- In2SnPb (F222): MACE-MPA-0 (machine-learned potential) ΔE_mix vs. I41/amd InSn and I41/amd InPb 2.411 meV atom⁻¹